First-principles data

transition-state theory on optB88-vdW//r2SCAN+rVV10 run on pristine W(110), reaction [C5H14NSi]* + Ta(NtBu)(NMe2)3 → NMe2* + [C5H14NSi]Ta(NtBu)(NMe2)2* (Ta(NtBu)(NMe2)3 = (tert-butylimido)tris(dimethylamido)tantalum) at a full inhibitor layer of (dimethylamino)trimethylsilane (bound by SiMe3(NMe2) → SiC5H14N* + ½ H2; 2.0 per nm²), 10 Pa gas pressure, 1.48 nm² cell (remark: not checked against measurements; from a constrained structure, not a true saddle; the final products' energy is unknown; with estimated vibrations) finished: log10 of the net rate per site in s⁻¹, ignoring competing reactions (150 °C) = -28.4, log10 of the net rate per site in s⁻¹, ignoring competing reactions (250 °C) = -24.3, log10 of the net rate per site in s⁻¹, ignoring competing reactions (350 °C) = -21.5
r2SCAN run on trigonal niobium subnitride (Nb2N) [P-31m, no. 162], H at a vacancy trap on the N sublattice, energetically preferred N site, H adjacent to 6 Nb, includes forming the vacancy, H2 gas as the hydrogen source, removed atom going to pure nitrogen (remark: not checked against measurements) finished: solution energy (without zero-point energy) = 3.01 eV, solution energy (with zero-point energy) = 3.03 eV
PBEsol run on TiN(100)-supported Cu_6 cluster (bare support), lowest-energy geometry found, no chemical reaction with the support (remark: the same calculation in r2SCAN+rVV10 missed its lab check) finished: binding energy per atom against isolated adatoms (positive if bound) = 1.14 eV, energy to detach one atom as an isolated adatom = 1.49 eV, energy per atom relative to the bulk metal = 1.02 eV, binding energy per atom against free atoms (positive if bound) = 3.06 eV, energy to split into adsorbed clusters of 4 and 2 atoms = 2.07 eV, energy to split into adsorbed clusters of 3 and 3 atoms = 2.51 eV
r2SCAN+rVV10 run on 5-atom gold nucleus on the graphene surface, no reaction with the surface (remark: this method missed its lab check; a larger cell may hold a lower, longer shape) finished: energy of the heaped or upright form less the flat-lying form = -0.01 eV